When O vacancy in Li5TaO5 (C2/m) (site 4i at 0.16 0 0.82) is calculated with r²SCAN with HSE06 band edges, the double donor level (+2/+1) above E_v is 3.75 eV, the double donor level (+2/+1) below E_c is 1.61 eV, the donor level (+1/0) above E_v is 4.48 eV, the donor ionization energy (+1/0) is 0.89 eV, the acceptor ionization energy (0/-1) is 4.96 eV and the acceptor level (0/-1) below E_c is 0.41 eV. When a substitutional Cl impurity at the O site in bodieite (Bi2(SO4)(TeO3)2) (8f site at (0.2, 0.27, 0.62)) is calculated with r²SCAN with HSE06 band edges (remark: further charges may be stable), the full width at half maximum of the emission band at 300 K for hole capture at charge 0 is 0.68 eV. When a substitutional Mg impurity at the Ga site paired with a substitutional Mg impurity at the Ga site in monoclinic Ga2O3 is calculated with DFT-HSE06, the association energy (energy released on pairing) for Fermi level at the host's own trapped hole's level is -0.09 eV, the association energy (energy released on pairing) for E_F = E_v + E_g/2 is -0.46 eV, the association energy (energy released on pairing) for n-type limit, E_F = E_c is -0.46 eV and the association energy (energy released on pairing) for neutral defects is -0.02 eV. When a self-trapped electron polaron in ordered Cd0.5Zn0.5Se (P-4m2) is calculated with r²SCAN+rVV10 (remark: no self-trapped carrier was found), the self-trapping energy E_ST is 0.00 eV. We ran r²SCAN+rVV10 on ScGeTe4 (Cmc21) and found that its N(E_F) including spin-orbit coupling is 0.30 per eV per atom. When a (10-12)-oriented wadeite-type Rb2TiSi3O9 surface (terminated by O (out of SiO) over O (out of RbO), O, Rb (out of RbO), O, Si, Si (out of SiO) and Rb, from the bulk band edges) is calculated with DFT-r2SCAN, the electron affinity χ is 2.52 eV. We ran DFT-r2SCAN on a (100)-oriented Zr3Pd4Bi2Sb2 surface (I-42m) (terminated by 2 Pd over Zr3Bi2Sb2, from the bulk band edges) and found that its electron affinity χ is 3.63 eV. When a (10-11)-oriented TiBr2 surface (P-3m1) (terminated by Br over Ti, from the bulk band edges) is calculated with r²SCAN+U+rVV10, the electron affinity χ is 3.68 eV.